DFT results

Ti4N (C2/m) | r²SCAN | net magnetization 0.0 μB/atom
LiH6AsO6 (Pc) | r2SCAN+rVV10 | net magnetization 0.0 μB/atom
CaNi3ZnAl (P2/m) | r²SCAN | net magnetization 0.0 μB/atom
HF (Cmc21) | r²SCAN | net magnetization 0.0 μB/atom
MoNi4Be5 (P4/mmm) | r²SCAN | net magnetization 0.0 μB/atom
Fe3Cr7O16 (P1) | r2SCAN+U | net magnetization 0.2 μB/atom
half-Heusler VRuSb | r2SCAN+rVV10 | net magnetization 0.0 μB/atom
LuHf2TaO8 (P2/c) | r²SCAN | net magnetization 0.0 μB/atom
TlPb2InSe4 (Cmcm) | r2SCAN+rVV10 | net magnetization 0.0 μB/atom
CsFe2O4 (P1) | HSE | net magnetization 0.0 μB/atom
Ag2S (P4212) | r2SCAN+D4 | net magnetization 0.0 μB/atom
CsCoO2 (Pna21) | r2SCAN+U | net magnetization 0.0 μB/atom
Cs3Tl2Cl5 (P-1) | r2SCAN+rVV10 | net magnetization 0.0 μB/atom
Ta5Ni4Os3 (P4/mmm) | r²SCAN | net magnetization 0.0 μB/atom
Th2Pd2Sn (C2/c) | r²SCAN | net magnetization 0.0 μB/atom
BeO (Pbam) | r²SCAN | net magnetization 0.0 μB/atom
CdAu2F8 (I4/m) | r²SCAN | net magnetization 0.0 μB/atom
Bi2SnTe4 (R-3m) | HSEsol | net magnetization 0.0 μB/atom
CrMnGaC (R3m) | GGA-PBE | net magnetization 0.5 μB/atom
SrBe3O4 (P-62c) | HSE | net magnetization 0.0 μB/atom
Tb4Nb2O11 (P1) | GGA-PBE (remark: 4f moments left out) | net magnetization 0.0 μB/atom
PbPdPtO6 (R3) | r2SCAN+rVV10 | net magnetization 0.0 μB/atom
Sr2FeCrO6 (I4mm) | r2SCAN+U | net magnetization 0.6 μB/atom
NaLa3SnS7 (P63) | r2SCANh | net magnetization 0.0 μB/atom